[hybrid DFT (HSE06)] In2Ga3AlSb5As (space group Cm, No. 8) (remark: doubtful: it includes the strain energy of another functional's geometry): enthalpy of mixing ΔH_mix from the Cm end members In2Ga3AlAs6 and In2Ga3AlSb6 = 16.22 meV/atom
[MEAM (force field)] Mn2Fe3 (space group C2/m) (remark: without LO-TO splitting): ω_max(Γ) = 265 cm-1
[GFN1-xTB (tight binding)] InAl2P3 (space group P3m1, No. 156): G_Hill = 30.69 GPa, Young's modulus E in the Hill approximation = 80.23 GPa, elastic modulus C11 = 114.0 GPa, elastic modulus C12 = 48.87 GPa, elastic modulus C13 = 42.77 GPa, elastic modulus C33 = 128.0 GPa
[DFT (r2SCAN)] AlBP2, sheet (remark: doubtful: it includes the strain energy of another functional's geometry): ΔE_mix vs. isostructural 2D BP and 2D AlP = 219.4 meV/atom
[PW91] TiVO4 (space group I-4m2): density of states within about 0.4 eV of the Fermi energy = 0.456 states/eV per atom, degree of spin polarisation around E_F = 82.16 %, largest local magnetic moment (spin contribution) = 0.880 μB
[AM05] (11-20)-oriented K5Cl3Br2 surface (space group R-3m, No. 166), t_film = 4.5 Å: IP = 5.58 eV
[DFT (PBEsol)] Zn2SnSiO6 (space group R3): longitudinal sound velocity v_l (polycrystalline) = 6.128 km s⁻¹, transverse wave speed c_T in a polycrystalline solid = 2.783 km s⁻¹, Θ_D (elastic) = 430.9 K
[mBJ] MgZnO2 (space group P3m1): calculated widest gap in the density of states around E_F = 3.367 eV, calculated HOMO-LUMO energy gap ΔE_HL = 3.367 eV; vs measured: Mg0.5Zn0.5O (alloy): band gap = 4.5 eV (film, metastable solid solution)